Calculated properties

| compound | system | theory | remark | shortest Sn-Se distance (Sn with 5 neighbors) [Å] | longest Sn-Se distance (Sn with 5 neighbors) [Å] | shortest Sn-Te distance (Sn with 5 neighbors) [Å] | longest Sn-Te distance (Sn with 5 neighbors) [Å] |
|---|---|---|---|---|---|---|---|
| an SnS-type monolayer of Sn2SeTe (Sn and Se above, Sn and Te below) | relaxed from a polar start | r²SCAN+rVV10 | not checked against measurements | 2.69 | 3.54 | 2.91 | 3.33 |